DFT results

formula & case & functional & remark & E_act vs. separately adsorbed reactants [eV] \\
\hline
conversion of surface-bound Me-amd and H2O2 into surface-bound HMe-amd and OOH on rhodium (111) & HMe-amd: N,N'-dimethylacetamidine, Me-amd: N,N'-dimethylacetamidinate & optB88-vdW//rev-vdW-DF2 & the same calculation in rev-vdW-DF2 missed its lab check; further bonds break past the saddle; the top lies below the separated reactants or products & -0.03 \\
MoHOF3* + H* → MoOF3* + H2* on Mo(110) & - & r2SCAN+rVV10//rev-vdW-DF2 & the same calculation in rev-vdW-DF2 missed its lab check; only an estimate, as no saddle converged & 0.94 \\
CH2CHCHCH2O* + O* → CH2CHCCH2O* + OH* on Ru(10-15) & - & rev-vdW-DF2 & this method missed its lab check & 1.90 \\
formation of Hacac* and Ir(acac)* from Ir(acac)2* and H* on Ir(211) & Hacac: acetylacetone (enol), acac: acetylacetonate & r2SCAN+rVV10//rev-vdW-DF2 & the same calculation in rev-vdW-DF2 missed its lab check; the path may rise further; a lower path, on which other bonds change too, may exist; the barrier may be far too high, as the path may not begin at the reactant's lowest pose; only an estimate, as no saddle converged & 2.20 \\